crystal  space group  theory  calculated smallest direct gap [eV]
Cd3CaO4  #47  hybrid DFT (HSE06)  1.655